Calculated properties

Crystal & Space group & Method & Result \\
\hline
Ba2NiH4 & C2/c & r2SCAN & average Bader volume of Ba 29.6 Å^3; average Bader volume of Ni 18.7 Å^3; average Bader volume of H 11.5 Å^3 \\
CuIn$_3$P$_2$S$_2$ & P$\bar{4}$m2 & r2SCAN & average Bader volume of Cu 14.7 Å^3; average Bader volume of In 20.5 Å^3; average Bader volume of P 29.2 Å^3; average Bader volume of S 26.6 Å^3 \\